Within DFT-PBEsol, the BaAuZnIn (112̄0) surface [R3m, rhombohedral] (thickness t = 4.5 Å) is found to have a surface energy per unit area of 0.69 J/m^2. Within PET-OMAD-S (machine-learned potential), the SrAuSbSe₃ (0 1 0) surface [P2₁/m, monoclinic] (thickness t = 6.0 Å) is found to have a surface energy per unit area of 0.53 J/m^2. the Nb₆Mn₇ (101̄1) surface [R3̄m, rhombohedral] (thickness t = 12.4 Å) was studied in DFT (r2SCAN) (remark: doubtful), where its surface energy per unit area equals 1.59 J/m^2. The (10-11) surface of Ag5Al2 [R-3m] (10.0 Å film) was studied in vdW-DF-C09 (remark: doubtful: it includes the strain energy of another functional's geometry), where its surface energy per unit area equals 1.36 J/m^2. the NbWMo₂ (1 0 0) surface [Immm, orthorhombic] (thickness t = 7.9 Å) was studied in PET-OMAD-S (machine-learned potential), where its surface energy per unit area equals 3.58 J/m^2. The (100) surface of Ag2ZnIn [I4/mmm] (4.1 Å film) was studied in PET-OMat-S (machine-learned potential), where its surface energy per unit area equals 0.59 J/m^2. Within MS-PBEl, the (11-20) surface of YScSe2 [P-3m1] (9.5 Å film) is found to have a surface energy per unit area of 0.85 J/m^2. the ZrFe₄Si₂ (1 0 0) surface [P4₂/mnm, tetragonal] (thickness t = 6.8 Å) was studied in hybrid DFT (HSE06) (remark: doubtful: it includes the strain energy of another functional's geometry), where its surface energy per unit area equals 2.26 J/m^2. the Cu₂O (1 0 0) surface [Cmcm, orthorhombic] (thickness t = 5.5 Å) was studied in DFT-PBEsol, where its surface energy per unit area equals 1.03 J/m^2. Within optB88-vdW, the BaIr₂Sn₂ (1 0 0) surface [P4/nmm, tetragonal] (thickness t = 9.1 Å) (remark: doubtful: it includes the strain energy of another functional's geometry) is found to have a surface energy per unit area of 0.84 J/m^2. the SmScSi (0 0 1) surface [I4/mmm, tetragonal] (thickness t = 7.8 Å) was studied in HSE12s (remark: doubtful: it includes the strain energy of another functional's geometry), where its surface energy per unit area equals 0.30 J/m^2. the RbNaCdO₂ (0 0 1) surface [C2/c, monoclinic] (thickness t = 9.6 Å) was studied in DFT (r2SCAN), where its surface energy per unit area equals 0.54 J/m^2. The (11-20) surface of RaCd2P2 [P-3m1] (8.8 Å film) was studied in DFT (r2SCAN), where its surface energy per unit area equals 0.61 J/m^2. the YBiO₃ (0001) surface [R3̄, rhombohedral] (thickness t = 9.8 Å) was studied in DFT (r2SCAN), where its surface energy per unit area equals 0.92 J/m^2. Within DFT (r2SCAN), the CaAg₂Se₂ (112̄0) surface [P3̄m1, trigonal] (thickness t = 4.3 Å) is found to have a surface energy per unit area of 0.50 J/m^2. The (100) surface of CePd2Si2 [I4/mmm] (6.2 Å film) was studied in PBEsol+SOC, where its surface energy per unit area equals 1.72 J/m^2. the Al₈Si (1 0 1) surface [I4/mmm, tetragonal] (thickness t = 10.8 Å) was studied in hybrid DFT (HSE06) (remark: doubtful: it includes the strain energy of another functional's geometry), where its surface energy per unit area equals 1.01 J/m^2. the Cs₂SiH₆ (1 1 0) surface [Fm3̄m, cubic] (thickness t = 8.9 Å) was studied in hybrid DFT (HSE06), where its surface energy per unit area equals 0.17 J/m^2. the Pt₄Zn₃Ga (1 0 0) surface [I4/mmm, tetragonal] (thickness t = 6.0 Å) was studied in PET-OMat-S (machine-learned potential), where its surface energy per unit area equals 1.34 J/m^2. Within r2SCAN+SOC, the (001) surface of Au2Ag3In2 [C2/m] (13.1 Å film) (remark: doubtful: it includes the strain energy of another functional's geometry) is found to have a surface energy per unit area of 0.77 J/m^2. Within DFT (LDA), the (100) surface of BaCaCdSb2 [Cmc21] (9.4 Å film) (remark: doubtful: it includes the strain energy of another functional's geometry) is found to have a surface energy per unit area of 0.76 J/m^2. the Sr₂AgAl (1 0 0) surface [P2₁/m, monoclinic] (thickness t = 11.9 Å) was studied in r2SCAN+D3(BJ)-ATM, where its surface energy per unit area equals 0.61 J/m^2. the LaTaO₄ (1 0 1) surface [I4₁/a, tetragonal] (thickness t = 9.7 Å) was studied in SevenNet-l3i5+D3(BJ) (machine-learned potential), where its surface energy per unit area equals 1.10 J/m^2. Within PET-OMat-S+D3(BJ) (machine-learned potential), the HfTiNiSi₂ (1 0 0) surface [I4̄m2, tetragonal] (thickness t = 3.8 Å) is found to have a surface energy per unit area of 2.23 J/m^2. the η-AuSn₄ (1 0 0) surface [Ccce, orthorhombic] (thickness t = 13.1 Å) was studied in r2SCAN+SOC (remark: doubtful: it includes the strain energy of another functional's geometry), where its surface energy per unit area equals 0.52 J/m^2. Within DFT (r2SCAN), the Zr₃RhGa₅ (101̄0) surface [P6̄2m, hexagonal] (thickness t = 5.7 Å) is found to have a surface energy per unit area of 1.67 J/m^2. Within PET-MAD-S 1.6 (machine-learned potential), the Nb₂Rh (1 0 1) surface [I4/mcm, tetragonal] (thickness t = 8.0 Å) is found to have a surface energy per unit area of 2.42 J/m^2. the ordered W₀.₅Mo₀.₅Si (1 1 0) surface [P4mm, tetragonal] (thickness t = 13.4 Å) was studied in MS-PBEl (remark: doubtful: it includes the strain energy of another functional's geometry), where its surface energy per unit area equals 2.38 J/m^2. the Y₄ScSb₅ (1 0 0) surface [I4/m, tetragonal] (thickness t = 14.4 Å) was studied in SevenNet-l3i5 (machine-learned potential), where its surface energy per unit area equals 0.78 J/m^2. Within DFT-PBEsol, the TiTa₂NbC₄ (1 0 0) surface [I4̄m2, tetragonal] (thickness t = 8.8 Å) is found to have a surface energy per unit area of 1.77 J/m^2. Within DFT (LDA), the ordered PbSnSe₀.₅Te₁.₅ (1 0 0) surface [C2/m, monoclinic] (thickness t = 7.3 Å) (remark: doubtful: it includes the strain energy of another functional's geometry) is found to have a surface energy per unit area of 0.72 J/m^2. the Au₃Sn₂Ge₂ (0 0 1) surface [C2/m, monoclinic] (thickness t = 12.5 Å) was studied in PET-OMat-S (machine-learned potential), where its surface energy per unit area equals 0.56 J/m^2.